With r²SCAN+U, we obtain for NaNi2IO6 (No. 146) a Λ50 (r2SCAN+U phonon BTE, 300 K) of 48.6 nm and a four-phonon scattering fraction for heat-carrying modes at 300 K from the Boltzmann transport equation with r2SCAN+U of 4.0 %.
Calculations on Mn2FeCr3O8 (No. 166) with r²SCAN+U yield a Λ50 (r2SCAN+U phonon BTE, 300 K) of 146.8 nm and a four-phonon scattering fraction for heat-carrying modes at 300 K from the Boltzmann transport equation with r2SCAN+U of 5.2 %.
Calculations on CuCrO2 (No. 166) with r²SCAN+U yield a Λ50 (r2SCAN+U phonon BTE, 300 K) of 108.3 nm and a four-phonon scattering fraction for heat-carrying modes at 300 K from the Boltzmann transport equation with r2SCAN+U of 17.4 %.
With r²SCAN+U, we obtain for La4Cu3MoO12 (P21/m) a Λ50 (r2SCAN+U phonon BTE, 300 K) of 23.4 nm and a four-phonon scattering fraction for heat-carrying modes at 300 K from the Boltzmann transport equation with r2SCAN+U of 17.0 %.
Calculations on Dy2NiTcO6 (No. 14) with r²SCAN+U yield a Λ50 (r2SCAN+U phonon BTE, 300 K) of 47.3 nm and a four-phonon scattering fraction for heat-carrying modes at 300 K from the Boltzmann transport equation with r2SCAN+U of 12.0 %.
With r²SCAN+U, we obtain for Ba2NiWO6 (Fm-3m) a Λ50 (r2SCAN+U phonon BTE, 300 K) of 26.5 nm and a four-phonon scattering fraction for heat-carrying modes at 300 K from the Boltzmann transport equation with r2SCAN+U of 6.7 %.
Calculations on La2FeAlO6 (No. 148) with r²SCAN+U yield a Λ50 (r2SCAN+U phonon BTE, 300 K) of 3.3 nm and a four-phonon scattering fraction for heat-carrying modes at 300 K from the Boltzmann transport equation with r2SCAN+U of 15.4 %.
With r²SCAN+U, we obtain for RaAg2MnV2O8 (No. 147) a Λ50 (r2SCAN+U phonon BTE, 300 K) of 6.7 nm and a four-phonon scattering fraction for heat-carrying modes at 300 K from the Boltzmann transport equation with r2SCAN+U of 31.9 %.
With r²SCAN+U, we obtain for LiNbO3-type MnTiO3 a Λ50 (r2SCAN+U phonon BTE, 300 K) of 39.4 nm and a four-phonon scattering fraction for heat-carrying modes at 300 K from the Boltzmann transport equation with r2SCAN+U of 5.5 %.
Calculations on BaSr2Y2Cu2PtO10 (No. 8) with r²SCAN+U yield a Λ50 (r2SCAN+U phonon BTE, 300 K) of 12.7 nm, a four-phonon scattering fraction for heat-carrying modes at 300 K from the Boltzmann transport equation with r2SCAN+U of 13.3 % and a fraction of bulk lattice thermal conductivity retained at a grain size of 50 nm (300 K, r2SCAN+U) of 74.9 %.
With r²SCAN+U, we obtain for CaV4O9 (P4/n) a Λ50 (r2SCAN+U phonon BTE, 300 K) of 45.3 nm, a four-phonon scattering fraction for heat-carrying modes at 300 K from the Boltzmann transport equation with r2SCAN+U of 5.7 % and a fraction of bulk lattice thermal conductivity retained at a grain size of 50 nm (300 K, r2SCAN+U) of 54 %.
Calculations on Cu2FeO2(BO3) (P21/c) with r²SCAN+U yield a Λ50 (r2SCAN+U phonon BTE, 300 K) of 21.9 nm, a four-phonon scattering fraction for heat-carrying modes at 300 K from the Boltzmann transport equation with r2SCAN+U of 10.7 % and a fraction of bulk lattice thermal conductivity retained at a grain size of 50 nm (300 K, r2SCAN+U) of 68.2 %.
Calculations on BeFe2O4 (Pnma) with r²SCAN+U yield a Λ50 (r2SCAN+U phonon BTE, 300 K) of 59.6 nm and a four-phonon scattering fraction for heat-carrying modes at 300 K from the Boltzmann transport equation with r2SCAN+U of 5.0 %.
Calculations on NiPdF6 (No. 148) with r²SCAN+U yield a Λ50 (r2SCAN+U phonon BTE, 300 K) of 37.5 nm and a four-phonon scattering fraction for heat-carrying modes at 300 K from the Boltzmann transport equation with r2SCAN+U of 7.0 %.
With r²SCAN+U, we obtain for Ba2CaCoCr2F14 (No. 15) a Λ50 (r2SCAN+U phonon BTE, 300 K) of 11.3 nm and a four-phonon scattering fraction for heat-carrying modes at 300 K from the Boltzmann transport equation with r2SCAN+U of 14.2 %.
With r²SCAN+U, we obtain for NaV(HAsO4)(AsO4) (No. 7) a Λ50 (r2SCAN+U phonon BTE, 300 K) of 13.9 nm and a four-phonon scattering fraction for heat-carrying modes at 300 K from the Boltzmann transport equation with r2SCAN+U of 16.0 %.
Calculations on MgFe3Cr8O16 (No. 115) with r²SCAN+U yield a Λ50 (r2SCAN+U phonon BTE, 300 K) of 166.5 nm and a four-phonon scattering fraction for heat-carrying modes at 300 K from the Boltzmann transport equation with r2SCAN+U of 8.0 %.
With r²SCAN+U, we obtain for inverse trirutile Cr2WO6 (No. 136) a Λ50 (r2SCAN+U phonon BTE, 300 K) of 154.9 nm and a four-phonon scattering fraction for heat-carrying modes at 300 K from the Boltzmann transport equation with r2SCAN+U of 2.9 %.
Calculations on Na3NiO3 (No. 2) with r²SCAN+U yield a Λ50 (r2SCAN+U phonon BTE, 300 K) of 14.4 nm and a four-phonon scattering fraction for heat-carrying modes at 300 K from the Boltzmann transport equation with r2SCAN+U of 11.7 %.
With r²SCAN+U, we obtain for Li2NiO2F (No. 12) a Λ50 (r2SCAN+U phonon BTE, 300 K) of 8.0 nm, a four-phonon scattering fraction for heat-carrying modes at 300 K from the Boltzmann transport equation with r2SCAN+U of 19.7 % and a fraction of bulk lattice thermal conductivity retained at a grain size of 50 nm (300 K, r2SCAN+U) of 78 %.
Calculations on MnF3 (C2/c) with r²SCAN+U yield a Λ50 (r2SCAN+U phonon BTE, 300 K) of 9.3 nm and a four-phonon scattering fraction for heat-carrying modes at 300 K from the Boltzmann transport equation with r2SCAN+U of 10.8 %.
Calculations on SrCoGe2O6 (No. 15) with r²SCAN+U yield a Λ50 (r2SCAN+U phonon BTE, 300 K) of 34.7 nm and a four-phonon scattering fraction for heat-carrying modes at 300 K from the Boltzmann transport equation with r2SCAN+U of 4.7 %.
Calculations on NiGeO2 (No. 1) with r²SCAN+U yield a Λ50 (r2SCAN+U phonon BTE, 300 K) of 21.0 nm and a four-phonon scattering fraction for heat-carrying modes at 300 K from the Boltzmann transport equation with r2SCAN+U of 25.4 %.
Calculations on orthorhombic GdCrO3 with r²SCAN+U yield a Λ50 (r2SCAN+U phonon BTE, 300 K) of 96.5 nm and a four-phonon scattering fraction for heat-carrying modes at 300 K from the Boltzmann transport equation with r2SCAN+U of 5.5 %.
Calculations on Mg2MnWO6 (No. 146) with r²SCAN+U yield a Λ50 (r2SCAN+U phonon BTE, 300 K) of 49.2 nm and a four-phonon scattering fraction for heat-carrying modes at 300 K from the Boltzmann transport equation with r2SCAN+U of 4.8 %.
Calculations on Ba3Fe2TiO8 (No. 40) with r²SCAN+U yield a Λ50 (r2SCAN+U phonon BTE, 300 K) of 30.2 nm and a four-phonon scattering fraction for heat-carrying modes at 300 K from the Boltzmann transport equation with r2SCAN+U of 6.0 %.
With r²SCAN+U, we obtain for triclinic FeVO4 (P-1) a Λ50 (r2SCAN+U phonon BTE, 300 K) of 40.1 nm and a four-phonon scattering fraction for heat-carrying modes at 300 K from the Boltzmann transport equation with r2SCAN+U of 14.6 %.
Calculations on Cu3ZnV4O14 (P1) with r²SCAN+U yield a Λ50 (r2SCAN+U phonon BTE, 300 K) of 6.1 nm and a four-phonon scattering fraction for heat-carrying modes at 300 K from the Boltzmann transport equation with r2SCAN+U of 31.0 %.
With r²SCAN+U, we obtain for Sr2MnSbO6 (I4/m) a Λ50 (r2SCAN+U phonon BTE, 300 K) of 19.4 nm and a four-phonon scattering fraction for heat-carrying modes at 300 K from the Boltzmann transport equation with r2SCAN+U of 9.7 %.
With r²SCAN+U, we obtain for CoTi2O2(PO4)2 (No. 14) a Λ50 (r2SCAN+U phonon BTE, 300 K) of 24.6 nm and a four-phonon scattering fraction for heat-carrying modes at 300 K from the Boltzmann transport equation with r2SCAN+U of 8.7 %.
With r²SCAN+U, we obtain for NiC2O4 (P21/c) a Λ50 (r2SCAN+U phonon BTE, 300 K) of 22.1 nm and a four-phonon scattering fraction for heat-carrying modes at 300 K from the Boltzmann transport equation with r2SCAN+U of 11.2 %.
Calculations on murdochite-type Ni6MnO8 with r²SCAN+U yield a Λ50 (r2SCAN+U phonon BTE, 300 K) of 119.3 nm, a four-phonon scattering fraction for heat-carrying modes at 300 K from the Boltzmann transport equation with r2SCAN+U of 5.2 % and a fraction of bulk lattice thermal conductivity retained at a grain size of 50 nm (300 K, r2SCAN+U) of 37.4 %.